amorphous ternary oxide containing gallium and zinc in a mole ratio of 5 to 1, nearest metal to an H on metal at interstitial H (charge -1)
functional: r2SCAN ΔSCF
remark: not checked against measurements; a learned potential made the glass; without the cell's charged background, about 0.2 eV higher per unit of positive charge; some sites include a lasting rearrangement of the glass; most sites probably have a lower form
lowest Zn 2p chemical shift from the mean zinc binding energy in the defect-free film (6 sites where the atom is zinc): -0.28 eV
ΔBE(Zn 2p) relative to the Zn mean in the defect-free film (max of 6 Zn sites): 0.58 eV

wurtzite AlN (space group P63mc), Ti on Al's site next to Zr on Al's site, charge -1, spin 1/2, about Cs symmetry, nucleus: N with 3 Al at 1.87 to 1.89 Å, 1 Ti at 2.09 Å and 1 Zr at 2.59 Å, 2.59 Å from the atom with the most spin
functional: DD-PBE0 on HSE06 geometries
remark: the ground state is unsure
isotropic part of the nitrogen-14 hyperfine tensor: -1.46 MHz
¹⁴N dipolar HFCC A$_{dip}$ (A∥ = A$_{iso}$ + 2A_dip): 1.94 MHz
net unpaired spin inside the atomic Voronoi polyhedron: 0.044 electrons

vacancy-compensated Tb-doped Pca2₁ HfO$_2$, Tb on 18.8% of cation sites and vacancies on 4.69% of O sites, stress-free, one quasi-random Hf26Tb6O61 cell
functional: r2SCAN+rVV10
remark: not checked against measurements; the polar phase is strongly distorted
average high-frequency dielectric constant ε$_∞$: 4.57

amorphous ternary oxide containing indium and zinc in a mole ratio of 1 to 2, O atom (bonded to 1 In and 2 Zn; 3.86 Å from the defect) at interstitial H (charge -1; as a hydroxyl; nearest metals Zn at 2.3 Å, In at 2.4 Å, Zn at 2.5 Å, Zn at 2.6 Å and In at 3.1 Å)
functional: HSE06 on r2SCAN geometries
remark: such values missed their lab check; a learned potential made the glass; it may ionize in a larger cell; metals trap two of the electrons, and in HSE06 such forms are almost never as stable as charge +1; includes a lasting rearrangement of the glass
C_Q (e²qQ/h) of ¹⁷O: 4.33 MHz